Simulation summary

Calculations on In$_4$HfSc [F-43m] with AM05 yield a cell volume per atom of 22 Å3/atom. Calculations on W$_2$Nb$_3$ [I4/mmm] with r²SCAN+SOC yield a cell volume per atom of 17 Å3/atom. Calculations on C$_3$I$_3$Sb$_3$ [R-3c] (pressure: 3 GPa) with PET-OMat-S+D3(BJ) (machine-learned potential) yield a cell volume per atom of 27 Å3/atom. Calculations on Cd3Hg2S5 [Imm2] with r²SCAN yield a cell volume per atom of 26 Å3/atom. Calculations on TiNiGeSi [Pmn21] with DFT-LDA yield a cell volume per atom of 13 Å3/atom. Calculations on Pd$_4$Co$_3$Fe$_2$ [C2/m] with GGA-PBEsol yield a cell volume per atom of 13 Å3/atom. With BEEF-vdW, we obtain for In$_2$Pb$_2$S$_3$Po$_2$ [P-3m1] ((0001) plane strained biaxially by +0.8%) a cell volume per atom of 31 Å3/atom. Calculations on CoGd$_6$Te$_2$ [P-62m] (-2% [0001] uniaxial strain) with GGA-PBEsol yield a cell volume per atom of 26 Å3/atom.